Computed values

According to r2SCAN, Mg3Pt2Ag [P4/mmm] has a closest Mg–Pt contact distance of 2.70 Å and a closest Mg–Ag contact distance of 2.91 Å.
According to r²SCAN+rVV10, C13H15CuN3O6S [P-1, No. 2] has a closest H–O contact distance of 0.97 Å, a closest N–H contact distance of 1.02 Å, a closest H–C contact distance of 1.08 Å, a closest C–O contact distance of 1.24 Å, a closest N–C contact distance of 1.33 Å and a closest O–S contact distance of 1.46 Å.
According to r²SCAN+rVV10, IrSe2Y4 [Cmcm, No. 63] has a closest Y–Ir contact distance of 2.77 Å and a closest Y–Se contact distance of 2.82 Å.
According to r²SCAN+rVV10, As3PtTe4Y8 [R-3m, No. 166] has a closest Y–Pt contact distance of 2.82 Å, a closest Y–As contact distance of 2.87 Å and a closest Y–Te contact distance of 3.11 Å.
According to r2SCAN, B2HO9P2Rb [P21/c, No. 14] has a closest H–O contact distance of 1.06 Å, a closest B–O contact distance of 1.41 Å, a closest P–O contact distance of 1.49 Å and a closest Rb–O contact distance of 3.02 Å.
According to r²SCAN+rVV10, C8H7ClFNO [Cc] has a closest H–N contact distance of 1.03 Å, a closest C–H contact distance of 1.08 Å, a closest C–O contact distance of 1.23 Å, a closest C–F contact distance of 1.35 Å, a distance between nearest carbon atoms of 1.38 Å and a closest C–Cl contact distance of 1.77 Å.
At the r²SCAN+U level, CuZnPdF6 [C2/c] shows a closest Cu–F contact distance of 1.94 Å, a closest Zn–F contact distance of 1.97 Å and a closest Pd–F contact distance of 2.15 Å.
According to r²SCAN+U, Ca4CoO14Si4Zn [P-4, No. 81] has a closest Si–O contact distance of 1.60 Å, a closest Zn–O contact distance of 1.93 Å, a closest Co–O contact distance of 1.95 Å and a closest Ca–O contact distance of 2.38 Å.
According to r²SCAN+rVV10, K2MnSe3 [C2/c, No. 15] has a closest Mn–Se contact distance of 2.37 Å and a closest K–Se contact distance of 3.28 Å.
According to r2SCAN, Y2MgAl [Fm-3m] has a closest Y–Al contact distance of 3.19 Å and a closest Y–Mg contact distance of 3.19 Å.
At the r²SCAN+rVV10 level, pyridine iodine monochloride [P21/m, No. 11] shows a closest H–N contact distance of 1.05 Å, a closest C–H contact distance of 1.08 Å, a closest C–N contact distance of 1.34 Å, a closest C–Cl contact distance of 1.71 Å and a closest H–I contact distance of 2.37 Å.
According to r2SCAN, Al2AuMn [P4/mmm, No. 123] has a closest Mn–Al contact distance of 2.65 Å and a closest Au–Al contact distance of 2.80 Å.
At the r²SCAN+rVV10 level, AuBi2Ce [P4/nmm, No. 129] shows a closest Au–Bi contact distance of 2.97 Å, a distance between nearest bismuth atoms of 3.28 Å and a closest Ce–Au contact distance of 3.31 Å.
According to r2SCAN, InPtTe [Pca21, No. 29] has a closest Pt–Te contact distance of 2.67 Å and a closest Pt–In contact distance of 2.71 Å.
According to r²SCAN+rVV10, Se3Tl2Zr [P21/m, No. 11] has a closest Zr–Se contact distance of 2.59 Å and a closest Tl–Se contact distance of 3.08 Å.
At the r2SCAN level, AlRu2Zr [P4/mmm, No. 123] shows a closest Ru–Al contact distance of 2.66 Å and a closest Ru–Zr contact distance of 2.77 Å.
According to r2SCAN, tricalcium tellurate [R3, No. 146] has a closest Te–O contact distance of 1.93 Å and a closest Ca–O contact distance of 2.25 Å.
According to r²SCAN+U, Cu2FeF6 [P21/c] has a closest Cu–F contact distance of 1.89 Å and a closest Fe–F contact distance of 1.99 Å.
At the r2SCAN level, Ba3CaSr6 [P21/m, No. 11] shows a distance between nearest strontium atoms of 4.16 Å, a closest Sr–Ca contact distance of 4.19 Å and a closest Ba–Sr contact distance of 4.25 Å.
At the r2SCAN level, Hf3Nb2Ge3 [P63/mcm] shows a closest Hf–Ge contact distance of 2.70 Å and a distance between nearest niobium atoms of 2.70 Å.
According to r2SCAN, MgNi2Sc2 [Immm, No. 71] has a distance between nearest nickel atoms of 2.32 Å, a closest Mg–Ni contact distance of 2.60 Å and a closest Sc–Ni contact distance of 2.67 Å.
At the r²SCAN+rVV10 level, Cs4F3O2 [C2/c, No. 15] shows a distance between nearest oxygen atoms of 1.33 Å and a closest Cs–F contact distance of 2.88 Å.
At the r2SCAN level, Mo4Zr3 [I4/mmm, No. 139] shows a distance between nearest molybdenum atoms of 2.68 Å and a closest Zr–Mo contact distance of 2.93 Å.
At the r2SCAN level, BaF6Nb [C2/m, No. 12] shows a closest Nb–F contact distance of 1.97 Å and a closest Ba–F contact distance of 2.77 Å.
At the r2SCAN level, Mg5Zn3 [I4/mcm, No. 140] shows a distance between nearest zinc atoms of 2.50 Å and a closest Mg–Zn contact distance of 2.75 Å.
At the r²SCAN+rVV10 level, Br6RaU [Cc, No. 9] shows a closest U–Br contact distance of 2.74 Å and a closest Ra–Br contact distance of 3.29 Å.
At the r²SCAN+rVV10 level, F5O2Ru [Immm, No. 71] shows a distance between nearest oxygen atoms of 1.19 Å and a closest Ru–F contact distance of 1.84 Å.
According to r²SCAN+rVV10, AlBa2Pd2 [R-3m, No. 166] has a closest Pd–Al contact distance of 2.60 Å and a closest Ba–Pd contact distance of 3.28 Å.
According to r2SCAN, Sr6CuZn [Amm2] has a closest Cu–Zn contact distance of 2.43 Å, a closest Sr–Cu contact distance of 3.16 Å, a closest Sr–Zn contact distance of 3.22 Å and a distance between nearest strontium atoms of 4.12 Å.
At the r²SCAN+rVV10 level, Cs2MnSe4Ti [Fddd, No. 70] shows a closest Ti–Se contact distance of 2.40 Å, a closest Mn–Se contact distance of 2.50 Å and a closest Cs–Se contact distance of 3.70 Å.
At the r²SCAN+rVV10 level, C34H44 [P-1, No. 2] shows a closest C–H contact distance of 1.08 Å and a distance between nearest carbon atoms of 1.37 Å.
At the r²SCAN+rVV10 level, zirconium(III) chloride [C2/m, No. 12] shows a closest Zr–Cl contact distance of 2.49 Å.